Computed values

According to PBEsol, the scandium gallium nitride Sc4Ga2N in #139 (remark: without LO-TO splitting) has a top zone-centre optical mode of 566 cm⁻¹.
At the r2SCAN level, B2PSb in #160 (+4.5% biaxial strain in the (0001) plane) (remark: without LO-TO splitting) shows a top zone-centre optical mode of 739 cm⁻¹.
At the r2SCAN level, the rhodium platinum silicide RhPtSi in #216 (remark: without LO-TO splitting) shows a top zone-centre optical mode of 357 cm⁻¹.
At the PBEsol level, strontium aluminum niobate (Sr2AlNbO6) in #87 (+2.4% uniaxial strain along [110], other dimensions held) (remark: without LO-TO splitting) shows a top zone-centre optical mode of 815 cm⁻¹.
According to r2SCAN, NbRu2 in Immm (remark: without LO-TO splitting) has a top zone-centre optical mode of 196 cm⁻¹.
At the PET-MAD-S 1.6 (machine-learned potential) level, Sc6P3TeSe2 in #12 (remark: without LO-TO splitting) shows a top zone-centre optical mode of 355 cm⁻¹.
According to PBEsol, TaMoW8 in P-1 (remark: without LO-TO splitting) has a top zone-centre optical mode of 254 cm⁻¹.
According to CHGNet 0.3.0 (machine-learned potential), CdZn4Se4Te in #160 (remark: without LO-TO splitting) has a top zone-centre optical mode of 188 cm⁻¹.
At the PET-OMat-S (machine-learned potential) level, the barium gold arsenide Ba2AuAs in #160 (remark: without LO-TO splitting) shows a top zone-centre optical mode of 129 cm⁻¹.
According to r2SCAN, PbSi4C4Sn in #156 (remark: without LO-TO splitting) has a top zone-centre optical mode of 884 cm⁻¹.
At the PBEsol level, ordered In0.5Al0.5N in #160 (remark: without LO-TO splitting) shows a top zone-centre optical mode of 717 cm⁻¹.
According to PBEsol, strontium monoaluminate (SrAl2O4) in #5 (-0.75% biaxial strain in the (010) plane) (remark: without LO-TO splitting) has a top zone-centre optical mode of 900 cm⁻¹.